Simulation summary

At the r²SCAN level, BaZn(CO3)F2 [P63/m] shows an aa component of the lattice thermal conductivity tensor at room temperature (BTE with r2SCAN force constants) of 1.83 W/(m K), a b-axis lattice thermal conductivity at room temperature from the Boltzmann transport equation with r2SCAN of 1.83 W/(m K), a κL along c at room temperature (r2SCAN-BTE) of 1.98 W/(m K), a phonon mean free path at 50% cumulative lattice thermal conductivity at room temperature (BTE, r2SCAN) of 11.1 nm, an average lattice thermal conductivity κL at room temperature without isotope scattering (Boltzmann transport equation, r2SCAN) of 1.90 W/(m K) and a Γ_4ph/Γ_total of heat-carrying phonons at room temperature (r2SCAN, BTE) of 10.6 %.